Within PBEsol, a neutral europium vacancy (V_Eu) in pyrochlore Eu2Sn2O7 (44-atom simulation cell) is found to have an average outward breathing displacement of the defect's nearest neighbours of 0.210 Å and a maximum host-atom displacement of 0.262 Å.